First-principles data

At the HSE06 hybrid DFT level, a vacant gallium site in zinc-blende GaP (net spin moment: 2 μB for charge -1, 1 μB for charge -2) (remark: the carrier changes its orbital on the way; from an extrapolated curve; such barriers missed their lab check, and real ones can be far lower) shows a classical hole capture barrier at charge -2 from the configuration coordinate diagram of 0.91 eV.

At the HSE06 ΔSCF on r2SCAN geometries level, Cd on Ga's site next to a vacancy of N in wurtzite GaN (P63mc) (charge 0, atom: Ga with 3 N at 1.93 to 1.94 Å, 2.0 Å from the defect) (remark: such values missed their lab check, which had only other elements) shows a Ga 2p BE shift vs. pristine crystal of 0.39 eV.